First-principles data

DFT (r2SCAN) run on NaPuO3 (Pnma) finished: conduction-band density-of-states effective mass = 1.8 m0, CB effective density of states at room temperature = 6.2e+19 cm^-3, energy distance to the next-lowest conduction band with the same spin orientation = 0.00 eV, absolute energy difference between the majority- and minority-spin conduction band edges = 0.83 eV, hole effective mass mp* = 2.6 m0, density-of-states mass md* for holes = 1.8 m0
DFT (r2SCAN) run on rhombohedral intermetallic Ba2Pd3Ag (#166) finished: ΔHf = -0.5 eV/atom